DFT results

According to DFT-PBEsol, W2RhNi [Pmm2] has a B0 of 303 GPa.
At the PET-OMat-S (machine-learned potential) level, RbKZn2Sb2 [P-3m1] shows a B0 of 23 GPa.
At the PET-OMat-S (machine-learned potential) level, HfPtPdZn [I-4m2] shows a B0 of 165 GPa.
At the DFT (r2SCAN) level, GdSiO [C2/m] shows a B0 of 109 GPa.